## aqueous cleavage of the In-O bond of In(OH)2(H2O)-OGa(OH)2(H2O) (a cluster model of an oxide of In, Ga, Zn or Sn, such as IGZO or ITO) by F⁻, 3 extra explicit H2O, [etchant] = 1 M, incoming ligand coordinates to the metal first
r2SCAN-D4/SMD//B3LYP-D4 results
remark: this method missed its lab check; includes the metal's uptake of water; the metal may hold too few waters; forms with a further bridge, which can be much lower, were left out
Gibbs energy change ΔG for forming the prereaction complex from the separated reactants at 25 °C: -37.5 kJ mol⁻¹
ΔG‡(TS1) vs. separated reactants (In–F formation, 25 °C): -12.3 kJ mol⁻¹
Gibbs free energy of the intermediate (bond intact, new non-water ligand on the metal) relative to the separated reactants at 25 °C: -49.7 kJ mol⁻¹
ΔG of TS2 vs. separated reactants (In–O cleavage, 25 °C): -21.6 kJ mol⁻¹
ΔG of the product complex vs. separated reactants (25 °C): -29.7 kJ mol⁻¹

## amorphous TiO2 with 4.1 OH/nm², H2 adsorbed on a full inhibitor layer of ethanol (bound by EtOH + OH* → C2H5O* + H2O; 4.1 per nm²), simulation cell cross-section 1.46 nm²
r2SCAN+rVV10 results
remark: one patch of a glass that a learned potential made
shortest adsorbate–surface H–Ti distance (H of the adsorbate, Ti of the surface): 3.34 Å
Q_Bader(adsorbate): 0.00 e

## SiH3Cl(a) → SiH2Cl(a) + H(a) on the Si-terminated (111) face of NiSi2
harmonic transition-state theory on RPBE//rev-vdW-DF2 results
remark: the reactant is unbound in this method, so this means little
log10 of the rate constant of the forward reaction in s⁻¹ at 200 °C: 5.8
log10 of the rate constant of the forward reaction in s⁻¹ at 300 °C: 6.8
log10 of the rate constant of the forward reaction in s⁻¹ at 400 °C: 7.5

## the reaction SiClF* → SiCl* + F* on Si-terminated hexagonal MoSi2(10-11)
optB88-vdW//rev-vdW-DF2 results
remark: not checked against measurements
ΔE_rxn (species adsorbed separately): 0.03 eV

## perovskite SrHfO3 with 1 Hf replaced by Ta and 1 O by N in a supercell of 8 formula units, lowest-energy config. found, stress = 0, SG P1, pseudocubic a ≤ b ≤ c
PBEsol on r2SCAN+rVV10 geometries results
remark: not checked against measurements
average Born effective charge of Ta along the a axis: 6.34 e
average Born dynamical charge of Ta along b: 6.36 e
site-averaged BEC of Ta along c: 7.06 e
average Born effective charge of O along the a axis: -2.82 e
average Born dynamical charge of O along b: -2.83 e
site-averaged BEC of O along c: -2.73 e

## amorphous HfOF2, ligand transfer F* + Hhfac → hfac* + HF, which hands hfac to a top Hf atom (originally bonded to 6 F), 1.39 nm² cell
RPBE//r2SCAN+rVV10 results
remark: r2SCAN+rVV10 missed its lab check on barriers; a higher saddle may lie on the way; one site of one small amorphous model; the barrier may be largely the molecule's release from another site
activation energy from the adsorbed state: 1.23 eV
TS energy relative to separated reactants: 1.21 eV
backward barrier from the adsorbed product state: 0.21 eV
overall barrier including desorption (largest rise from any state to a later one): 1.23 eV

## amorphous oxide with a metal composition of In:Ga:Zn = 5:1:3, O atom (bonded to 2 In and 2 Zn at 1.89 to 2.30 Å), quenched sample no. 1, free of defects
HSE06 on r2SCAN geometries results
remark: such values missed their lab check; a learned potential made the glass
¹⁷O quadrupole coupling C_Q (eQV_zz/h): -2.46 MHz

## gas-phase dissociative electron attachment e⁻ + MoCl3(NEtMe) → MoCl2(NEtMe) + Cl⁻
B2GP-PLYP-D3(BJ)//ωB97X-D3(BJ) results
remark: not checked against measurements
thermochemical reaction threshold ΔE(0 K): 0.03 eV

## wurtzite Al0.67Sc0.33N with La on 8.33% of the cation sites, (0001) film at -1% biaxial strain, one quasi-random Al28Sc16La4N48 cell
LDA results
remark: not checked against measurements
unit-cell edge length a: 3.275 Å
cell length c: 5.085 Å

## pristine ruthenium (0001) substrate, I atom (bonded to 3 Ru of the surface) of reacted HI (split into I (on Ru) and H (on Ru)), areal coverage of 0.99 per square nanometer
PBEsol ΔSCF on r2SCAN+rVV10 geometries results
remark: its lab check passed, but had no case like this; other products may be lower
I 3d5/2 core-level binding energy relative to E_F (calibrated against one experimental peak): 619.98 eV

## Si0.5Ge0.5(100)-2×1 with one H per dimer atom, post-adsorption of 1.6 HF/nm², 1.23 nm^2 surface supercell
HSE06//r2SCAN+rVV10 results
remark: a rebuilt layer, which a real surface needn't reach; one random arrangement of the alloy; r2SCAN+rVV10 missed its lab check on level shifts
vacuum-level shift ΔE_vac from the unmodified surface, with the slab-interior potential as reference: 0.22 eV

## a 2-atom Cu cluster on a free monolayer of MoS2, with one top S in 16 missing, lowest form found, unreacted with the surface
r2SCAN+rVV10 results
remark: this method missed its lab check; each separated part has a vacancy of its own; a much lower form may have been missed
cluster binding energy per atom vs. separated adatoms on the surface (positive = bound): -0.38 eV
dissociation energy for loss of one atom as an isolated adatom: -0.76 eV